DFT results

Compound	Space group	Theory	Result
CaGa2Se4	Cccm, orthorhombic	r²SCAN+rVV10 shifted to the HSE06 gap	refractive index at long wavelengths 2.51; electronic permittivity 6.31; refractive index at 589 nm 2.67; birefringence at long wavelengths 0.215; birefringence at 589 nm 0.256; Abbe number 13
ThFeAsN	P4/nmm	r²SCAN shifted to the HSE06 gap	refractive index at long wavelengths 3.61; electronic permittivity 13.1; refractive index at 589 nm 4.57; birefringence at long wavelengths 0.747; birefringence at 589 nm 1.625; onset of direct absorption at 1 per μm 1.02 eV
Fr2NaAsO4	P21/m, monoclinic	r²SCAN shifted to the HSE06 gap	refractive index at long wavelengths 1.72; electronic permittivity 2.96; refractive index at 589 nm 1.74; birefringence at long wavelengths 0.011; birefringence at 589 nm 0.011; Abbe number 50
KSc(SeO4)2	C2/m, monoclinic	r²SCAN shifted to the HSE06 gap	refractive index at long wavelengths 1.65; electronic permittivity 2.73; refractive index at 589 nm 1.67; birefringence at long wavelengths 0.026; birefringence at 589 nm 0.026; Abbe number 50
Pr3NbO4Cl6	P63/m, hexagonal	r²SCAN shifted to the HSE06 gap	refractive index at long wavelengths 1.98; electronic permittivity 3.93; refractive index at 589 nm 2.02; birefringence at long wavelengths 0.056; birefringence at 589 nm 0.063; Abbe number 34
AgGaP2O7	P21/c, monoclinic	r²SCAN shifted to the HSE06 gap	refractive index at long wavelengths 1.68; electronic permittivity 2.82; refractive index at 589 nm 1.69; birefringence at long wavelengths 0.012; birefringence at 589 nm 0.013; Abbe number 70
Li2RuF6	P42/mnm, tetragonal	r²SCAN shifted to the HSE06 gap	refractive index at long wavelengths 1.62; electronic permittivity 2.64; refractive index at 589 nm 1.65; birefringence at long wavelengths 0.034; birefringence at 589 nm 0.036; onset of direct absorption at 1 per μm 3.54 eV
C8H10N8O2	P21/c, monoclinic	r²SCAN+rVV10 shifted to the HSE06 gap	refractive index at long wavelengths 1.83; electronic permittivity 3.37; refractive index at 589 nm 1.91; birefringence at long wavelengths 0.550; birefringence at 589 nm 0.646; Abbe number 14